First-principles data

ZnGaAlO₄ (space group Imma)
functional: DFT-PBEsol
isotropic shear modulus μ (Hill approximation): 92.07 GPa
Young's modulus (Voigt–Reuss–Hill average): 238.5 GPa
VRH Poisson's ratio: 0.295
longitudinal sound velocity v_l (polycrystalline): 7.648 km s⁻¹
v_t (polycrystal): 4.124 km s⁻¹

ScAlN2 (space group R-3m), +1% biaxial strain in the (11-20) plane
functional: DFT-PBE
min. optical phonon freq. at Γ (imag. as negative): 189.7 cm-1

PtCoNiSi6 (space group P3m1)
functional: DFT-PBE
remark: doubtful: it includes the strain energy of another functional's geometry
ΔE_f: -0.38 eV per atom

HfWN2 (space group P-6m2)
functional: DFT-PBEsol
volume per atom: 10.8 Å³/atom